Computed values

10H-ZnS, +1% isotropic strain within the (0001) plane | DFT-PBEsol | orientationally averaged effective hole mass (harmonic average): 0.359 m0 [experimental value: unstrained ZnS (phase not stated): hole mass = 0.59 m_e]
monoclinic SnGeSeTe [Pm] | r2SCAN+rVV10 | V/N: 27.9 Å3/atom
Au3Zn [R-3m] | PET-OMat-S (machine-learned potential) (remark: without LO-TO splitting) | highest phonon wavenumber at q = 0 (without LO–TO splitting): 193 1/cm
tetragonal Ru2Al3 [I4/mmm] | PET-MAD-S 1.6 (machine-learned potential) | V/N: 13.6 Å3/atom
AlB2-type MoB2, +1.5% shear, axes [0001] and [11-20] | DFT-PBEsol (remark: doubtful: differences from other cells or methods may come from unequal k-meshes, smearings or other settings) | frequency of the lowest Γ-point optical mode (negative values denote imaginary frequencies): 293.8 1/cm
B2 YZn [Pm-3m], -1% isotropic strain within the (111) plane | DFT-PBE | frequency of the lowest Γ-point optical mode (negative values denote imaginary frequencies): 152.8 1/cm
LuTaO4 [P2/c], -1.5% uniaxial strain along [100] | DFT-PBE | elastic strain energy: 1.356 meV/atom | σ (uniaxial, tension positive): -2.237 GPa
cubic GaRu2Al [Fm-3m] | DFT-r2SCAN | B0: 225 GPa